First-principles data

Crystal & Space group & Theory & Result \\
\hline
monoclinic Sr2GdBiO6 & No. 14 & DFT-r2SCAN & Gd 5d PDOS per atom integrated over occupied states 1.3; occupied Gd 5d band center relative to the valence band maximum -2.11 eV; Gd 4f PDOS per atom integrated over occupied states 7.1; occupied Gd 4f band center relative to the valence band maximum -1.80 eV; Bi 6s PDOS per atom integrated over occupied states 1.0; occupied Bi 6s band center relative to the valence band maximum -8.19 eV \\
Nb2Co21B6 & Fm-3m & DFT-r2SCAN & Nb 4d PDOS per atom integrated over occupied states 4.3; Nb 4d-band center vs. E_F (occupied states) -3.22 eV; Co 3d PDOS per atom integrated over occupied states 7.8; Co 3d-band center vs. E_F (occupied states) -2.58 eV; B 2p PDOS per atom integrated over occupied states 2.9; B 2p-band center vs. E_F (occupied states) -4.68 eV \\